Computed values

Within ωB97M-V/C-PCM//B3LYP-D4, the aqueous cleavage of the Zn-O bond of Zn(OH)(H2O)2-OGa(OH)2(H2O) (a cluster model of an oxide of In, Ga, Zn or Sn, such as IGZO or ITO) by acid hydrolysis with H3O⁺ (hydrolysis reaction, 3 additional explicit waters, etchant concentration 1 mol/L) (remark: this method missed its lab check; the change with temperature is unreliable; the metal has fewer neighbors than in many solids, so may react far more easily than its film; the metal may hold too few waters; ωB97M-V's barriers on metals are below measured ones; forms with a further bridge, which can be much lower, were left out) is found to have a log10(k<sub>Eyring</sub>/s⁻¹) per bond at 80 °C with 1 mol/L etchant of 9.2 and a log10(k<sub>Eyring</sub>/s⁻¹) per bond at 160 °C with 1 mol/L etchant of 9.8.
Within PBE0-D3(BJ)/SMD//B3LYP-D4, the aqueous cleavage of the B-O bond of B(OH)2-OPO(OH)2 (a cluster model of borophosphosilicate glass) by acid hydrolysis with H3O⁺ (3 additional explicit water molecules, 1 M etchant, associative mechanism) (remark: this method missed its lab check; the change with temperature is unreliable; probably too high, as the hydronium must stay beside the bond) is found to have a log10(k<sub>Eyring</sub>/s⁻¹) per bond at 80 °C with 1 mol/L etchant of 5.2 and a log10(k<sub>Eyring</sub>/s⁻¹) per bond at 160 °C with 1 mol/L etchant of 4.5.
Within PBE0-D3(BJ)/SMD//B3LYP-D4, the aqueous oxidation of the Si-H bond of Si(OSiH3)(SiH3)2-H (a cluster model of silicon's native oxide) by HO2⁻ (with 3 extra water molecules treated explicitly, 1 mol L⁻¹ etchant, oxidation via a multistep mechanism) (remark: this method missed its lab check; the change with temperature is unreliable) is found to have a log10(k<sub>Eyring</sub>/s⁻¹) per bond at 80 °C with 1 mol/L etchant of 4.9.
the etch reaction of Si(SiH<sub>3</sub>)(OH)<sub>2</sub>-SiH<sub>3</sub> with HF + HCl (silicon cluster model, Si-Si bond breaking, aqueous) (associative mechanism, 3 additional explicit waters, preformed etchant complex at 1 mol/L) was studied in r2SCAN-D4/SMD//B3LYP-D4 (remark: this method missed its lab check; the change with temperature is unreliable), where its log10 of the reaction rate per bond in 1/s from the Eyring equation at 80 °C with the preassociated etchant complex at 1 M equals -1.6.
the cleavage of the Si–Sn bond by aqueous HF<sub>2</sub>⁻ in the SiF<sub>3</sub>-SnH<sub>3</sub> cluster model of SiGeSn (3 additional explicit water molecules, 1 M etchant, associative mechanism) was studied in ωB97M-V/C-PCM//B3LYP-D4 (remark: this method missed its lab check; the change with temperature is unreliable; rough, as its top isn't a saddle), where its log10(k<sub>Eyring</sub>/s⁻¹) per bond at 80 °C with 1 mol/L etchant equals 7.1.
Ga(OH)<sub>2</sub>(H<sub>2</sub>O)–PH<sub>2</sub> + H<sub>3</sub>O⁺(aq) (Ga–P acid hydrolysis, GaP cluster model) (1 further explicit water, etchant at 1 mol/L, hydrolysis) was studied in PBE0-D3(BJ)/SMD//B3LYP-D4 (remark: this method missed its lab check; the change with temperature is unreliable; the metal has fewer neighbors than in many solids, so may react far more easily than its film; the metal may hold too few waters; with so few waters the separated reactants lie too high, so the etchant seems too reactive; ωB97M-V's barriers on metals are below measured ones), where its log10(k<sub>Eyring</sub>/s⁻¹) per bond at 80 °C with 1 mol/L etchant equals 5.1 and its log10(k<sub>Eyring</sub>/s⁻¹) per bond at 160 °C with 1 mol/L etchant equals 6.7.
Within r2SCAN-D4/SMD//B3LYP-D4, HF-mediated Ge–O bond scission in the GeO<sub>2</sub> model cluster Ge(OH)<sub>2</sub>F-OGe(OH)<sub>3</sub> in water (3 additional explicit water molecules, 1 M etchant, associative mechanism) (remark: this method missed its lab check; the change with temperature is unreliable) is found to have a log10(k<sub>Eyring</sub>/s⁻¹) per bond at 80 °C with 1 mol/L etchant of 9.7.
the wet-etch step in which aqueous F⁻ breaks the Si-Ge bond of the SiGe cluster model SiH(SiH<sub>3</sub>)<sub>2</sub>-GeH<sub>3</sub> (3 additional explicit water molecules, 1 M etchant, associative mechanism) was studied in LC-ωPBE-D3(BJ)/SMD//B3LYP-D4 (remark: this method missed its lab check; the change with temperature is unreliable; ωB97M-V's barriers for Ge and SiGe are far above those from measured etch rates), where its log10(k<sub>Eyring</sub>/s⁻¹) per bond at 80 °C with 1 mol/L etchant equals -6.3.
Within DLPNO-CCSD(T)/CBS//B3LYP-D4 plus ωB97M-V/SMD solvation, the wet-etch step in which aqueous F⁻ breaks the Si-O bond of the SiO<sub>2</sub> cluster model Si(OH)<sub>3</sub>-OSiH<sub>3</sub> (no further explicit waters, etchant at 1 mol/L, associative path) (remark: this method missed its lab check; the change with temperature is unreliable; with so few waters the separated reactants lie too high, so the etchant seems too reactive) is found to have a log10(k<sub>Eyring</sub>/s⁻¹) per bond at 80 °C with 1 mol/L etchant of 6.6.
the reaction of the F⁻ anion with the silicon nitride model compound Si(NH<sub>2</sub>)<sub>2</sub>F-NHSiH<sub>3</sub> to break the Si–N bond under aqueous conditions (3 additional explicit water molecules, 1 M etchant, associative mechanism) was studied in LC-ωPBE-D3(BJ)/SMD//B3LYP-D4 (remark: this method missed its lab check; the change with temperature is unreliable; ωB97M-V's Si-N barriers are far below those from measured etch rates), where its log10(k<sub>Eyring</sub>/s⁻¹) per bond at 80 °C with 1 mol/L etchant equals 0.1.
the splitting of the silicon–nitrogen bond of Si(NH<sub>2</sub>)<sub>2</sub>-NH in the Si(NH<sub>2</sub>)<sub>2</sub>NH(SiH<sub>2</sub>NH) ring, a molecular model of silicon nitride, through H<sub>3</sub>O⁺-mediated acid hydrolysis in water (3 additional explicit water molecules, 1 M etchant, associative mechanism) was studied in ωB97M-V/C-PCM//B3LYP-D4 (remark: this method missed its lab check; the change with temperature is unreliable; probably overstates the barrier, as another protonated group would leave first; ωB97M-V's Si-N barriers are far below those from measured etch rates), where its log10(k<sub>Eyring</sub>/s⁻¹) per bond at 80 °C with 1 mol/L etchant equals 9.6 and its log10(k<sub>Eyring</sub>/s⁻¹) per bond at 160 °C with 1 mol/L etchant equals 9.4.
Within PBE0-D3(BJ)/SMD//B3LYP-D4, Si-O bond breaking by the HF/H<sub>3</sub>O⁺ pair in the water-solvated Si(CH<sub>3</sub>)<sub>2</sub>(OH)-OH cluster model of a low-dielectric-constant organosilicate (explicit solvation by 3 extra waters, 1 molar etchant in preassociated form, direct channel, not via an adduct) (remark: this method missed its lab check; the change with temperature is unreliable) is found to have a log10 of the reaction rate per bond in 1/s from the Eyring equation at 80 °C with the preassociated etchant complex at 1 M of 2.4.
Ga(OH)<sub>2</sub>(H<sub>2</sub>O)–NHGa(OH)<sub>2</sub>(H<sub>2</sub>O) + H<sub>3</sub>O⁺(aq) (Ga–N acid hydrolysis, GaN cluster model) (hydrolysis reaction, 3 additional explicit waters, etchant concentration 1 mol/L) was studied in ωB97M-V/C-PCM//B3LYP-D4 (remark: this method missed its lab check; the change with temperature is unreliable; the metal has fewer neighbors than in many solids, so may react far more easily than its film; the metal may hold too few waters; ωB97M-V's barriers on metals are below measured ones; forms with a further bridge, which can be much lower, were left out), where its log10(k<sub>Eyring</sub>/s⁻¹) per bond at 80 °C with 1 mol/L etchant equals 4.4 and its log10(k<sub>Eyring</sub>/s⁻¹) per bond at 160 °C with 1 mol/L etchant equals 5.3.
the aqueous oxidation of the Si-C bond of Si(OSiH3)3-CH3 (a cluster model of a low-k organosilicate) by H2O2 with F⁻ (3 additional explicit water molecules, 1 M preassociated etchant, stepwise oxidation) was studied in r2SCAN-D4/SMD//B3LYP-D4 (remark: this method missed its lab check; the change with temperature is unreliable), where its log10 of the reaction rate per bond in 1/s from the Eyring equation at 80 °C with the preassociated etchant complex at 1 M equals -4.0.
aqueous-phase Si–O bond rupture by HF<sub>2</sub>⁻ in a strained SiO<sub>2</sub> model (Si(OH)<sub>2</sub>-O unit of the Si(OH)<sub>2</sub>O(SiH<sub>2</sub>O) ring) (3 additional explicit water molecules, 1 M etchant, associative mechanism) was studied in DLPNO-CCSD(T)/CBS//B3LYP-D4 plus ωB97M-V/SMD solvation (remark: this method missed its lab check; the change with temperature is unreliable), where its log10(k<sub>Eyring</sub>/s⁻¹) per bond at 80 °C with 1 mol/L etchant equals 7.4.
Within r2SCAN-D4/SMD//B3LYP-D4, Si–N bond cleavage by aqueous HF<sub>2</sub>⁻ in the silicon nitride cluster model Si(OH)<sub>3</sub>-NH<sub>2</sub> (3 additional explicit water molecules, 1 M etchant, associative mechanism) (remark: this method missed its lab check; the change with temperature is unreliable; ωB97M-V's Si-N barriers are far below those from measured etch rates) is found to have a log10(k<sub>Eyring</sub>/s⁻¹) per bond at 80 °C with 1 mol/L etchant of 8.7.
Within ωB97M-V/C-PCM//B3LYP-D4, the reaction of the F⁻ anion with the silicon nitride model compound Si(NH<sub>2</sub>)<sub>3</sub>-NHSiF<sub>3</sub> to break the Si–N bond under aqueous conditions (3 additional explicit water molecules, 1 M etchant, associative mechanism) (remark: this method missed its lab check; the change with temperature is unreliable; ωB97M-V's Si-N barriers are far below those from measured etch rates) is found to have a log10(k<sub>Eyring</sub>/s⁻¹) per bond at 80 °C with 1 mol/L etchant of -0.5.
Within r2SCAN-D4/SMD//B3LYP-D4, Si-Si bond cleavage in SiHF<sub>2</sub>-SiH<sub>3</sub> (a cluster model of silicon) by OH⁻ in aqueous solution (3 additional explicit water molecules, 1 M etchant, associative mechanism) (remark: this method missed its lab check; the change with temperature is unreliable) is found to have a log10(k<sub>Eyring</sub>/s⁻¹) per bond at 80 °C with 1 mol/L etchant of 6.6.
Within PBE0-D3(BJ)/SMD//B3LYP-D4, the wet-etch step in which aqueous H<sub>2</sub>O<sub>2</sub> breaks the Ga-O bond of the Ga<sub>2</sub>O<sub>3</sub> cluster model Ga(OH)F(H<sub>2</sub>O)-OGa(OH)<sub>2</sub>(H<sub>2</sub>O) while keeping its own O-O bond (1 M etchant, 3 more waters treated explicitly, bond from the metal to the incoming group forms first) (remark: this method missed its lab check; the change with temperature is unreliable; the metal has fewer neighbors than in many solids, so may react far more easily than its film; the metal may hold too few waters; ωB97M-V's barriers on metals are below measured ones; forms with a further bridge, which can be much lower, were left out) is found to have a log10(k<sub>Eyring</sub>/s⁻¹) per bond at 80 °C with 1 mol/L etchant of 4.8.
the aqueous cleavage of the B-N bond of B(NH2)(OH)-NHB(NH2)2 (a cluster model of boron nitride) by HF with H3O⁺ (3 further explicit waters, etchant at 1 mol/L, its parts already together, associative path) was studied in ωB97M-V/C-PCM//B3LYP-D4 (remark: this method missed its lab check; the change with temperature is unreliable; probably overstates the barrier, as another protonated group would leave first; rough, as its top isn't a saddle), where its log10 of the reaction rate per bond in 1/s from the Eyring equation at 80 °C with the preassociated etchant complex at 1 M equals 1.7.
Within ωB97M-V/C-PCM//B3LYP-D4, the aqueous cleavage of the Si-O bond of C8H24O4Si4 (SMILES C[Si]1(C)O[Si](C)(C)O[Si:1](C)(C)[O:2][Si](C)(C)O1, between its mapped atoms) by acid hydrolysis with H3O⁺ (3 additional explicit water molecules, 1 M etchant, associative mechanism) (remark: this method missed its lab check; the change with temperature is unreliable; probably too high, as the hydronium must stay beside the bond) is found to have a log10(k<sub>Eyring</sub>/s⁻¹) per bond at 80 °C with 1 mol/L etchant of -3.6 and a log10(k<sub>Eyring</sub>/s⁻¹) per bond at 160 °C with 1 mol/L etchant of -2.5.
Within PBE0-D3(BJ)/SMD//B3LYP-D4, the reaction of SiF<sub>3</sub>-OPO(OH)<sub>2</sub> (phosphosilicate glass model cluster) with OH⁻ in water to break the Si–O bond (3 additional explicit water molecules, 1 M etchant, associative mechanism) (remark: this method missed its lab check; the change with temperature is unreliable) is found to have a log10(k<sub>Eyring</sub>/s⁻¹) per bond at 80 °C with 1 mol/L etchant of 9.0.
Within ωB97M-V/C-PCM//B3LYP-D4, Si(OH)F<sub>2</sub>–OSiH<sub>3</sub> + H<sub>3</sub>O⁺(aq) (Si–O acid hydrolysis, SiO<sub>2</sub> cluster model) (3 additional explicit water molecules, 1 M etchant, associative mechanism) (remark: this method missed its lab check; the change with temperature is unreliable; probably too high, as the hydronium must stay beside the bond) is found to have a log10(k<sub>Eyring</sub>/s⁻¹) per bond at 80 °C with 1 mol/L etchant of -1.1 and a log10(k<sub>Eyring</sub>/s⁻¹) per bond at 160 °C with 1 mol/L etchant of -0.5.
water attack on SiH<sub>2</sub>(OH)–OSiH<sub>3</sub> (molecular model of hydridosilsesquioxane) in the aqueous phase with cleavage of the Si–O bond (pure water, 3 explicit water molecules added, via the associative pathway) was studied in r2SCAN-D4/SMD//B3LYP-D4 (remark: this method missed its lab check; the change with temperature is unreliable), where its log10 of the Eyring rate constant per bond (s⁻¹) in pure water at 80 °C equals 1.0 and its log10 of the Eyring rate constant per bond (s⁻¹) in pure water at 160 °C equals 1.5.